Calculated properties

Crystal; Symmetry; Functional; Remark; Result
Zn2CdMgS4; I-42m, No. 121; CAM-B3LYP; -; "shear modulus (Hill average) 29.06 GPa; Young's modulus (Hill average) 76.43 GPa; elastic constant C11 90.96 GPa; elastic constant C12 56.80 GPa; elastic constant C13 57.07 GPa; elastic constant C33 95.72 GPa"
LiIr3; P4/mmm, No. 123; vdW-DF-cx; doubtful; density of states within about 0.2 eV of the Fermi level 0.686 states/eV per atom